first intermediate of In–P bond scission in In(OH)2(H2O)-PH2 (InP cluster model) by HF in water, 6 further explicit waters, etchant at 1 mol/L, a path on which the metal first binds the new group; at this point: with the bond whole and no new group other than water on the metal by ωB97M-V/SMD//B3LYP-D4 -> Wiberg bond index of the In–P bond to the leaving group 0.47, net atomic charge of the indium centre from intrinsic atomic orbitals 1.46 e, IAO atomic charge on the departing P atom 0.21 e